Simulation summary

Al$_2$YZn$_{10}$ in Fmmm / phonons alone in r2SCAN, at 300 K / electron λ$_{mfp}$ (300 K, r2SCAN) 10.3 nm
BaNa$_2$O in P4/nmm / phonons alone in r2SCAN, at 300 K / electron λ$_{mfp}$ (300 K, r2SCAN) 31.1 nm
rock-salt ZrN in Fm-3m / phonons alone in r2SCAN, at 300 K / electron λ$_{mfp}$ (300 K, r2SCAN) 4.8 nm
B$_3$V in R-3m / phonons alone in r2SCAN, at 300 K / electron λ$_{mfp}$ (300 K, r2SCAN) 4.8 nm
IrRhSc$_2$ in Fm-3m / phonons alone in r2SCAN, at 300 K / electron λ$_{mfp}$ (300 K, r2SCAN) 50.9 nm
Lu2SnN in P63/mmc / phonons alone in r2SCAN, at 300 K / electron λ$_{mfp}$ (300 K, r2SCAN) 10.3 nm
Dy$_2$Ni$_2$Sn in P4/mbm / phonons alone in r2SCAN, at 300 K / electron λ$_{mfp}$ (300 K, r2SCAN) 5.5 nm
Ta$_9$W in P4/m / phonons alone in r2SCAN, at 300 K / electron λ$_{mfp}$ (300 K, r2SCAN) 3.4 nm
B$_2$C$_2$OTi$_4$ in P-6m2 / phonons alone in r2SCAN, at 300 K / electron λ$_{mfp}$ (300 K, r2SCAN) 11.8 nm
Hf$_2$Te in C2/m / phonons alone in r2SCAN, at 300 K / electron λ$_{mfp}$ (300 K, r2SCAN) 2.9 nm
AlCaScSi$_2$ in Pnma / phonons alone in r2SCAN, at 300 K / electron λ$_{mfp}$ (300 K, r2SCAN) 11.2 nm
Ni$_2$SeTaTe in Pnma / phonons alone in r2SCAN, at 300 K / electron λ$_{mfp}$ (300 K, r2SCAN) 3.3 nm